Calculations on rhombohedral F12NiV2 [R-3, No. 148] with optB86b-vdW (remark: the magnetic order is undecided) yield a magnetic moment of 0.13 μB per atom.
With r2SCAN+rVV10, we obtain for trigonal Ag3F6In [P-31c, No. 163] a magnetic moment of 0.00 μB per atom.
Calculations on tetragonal B2GeRe5 [I4/mcm, No. 140] with DFT (r2SCAN) yield a magnetic moment of 0.00 μB per atom.
With DFT (r2SCAN), we obtain for Cs7BaPd12S16 [Cm] (remark: the magnetic order is undecided) a magnetic moment of 0.02 μB per atom.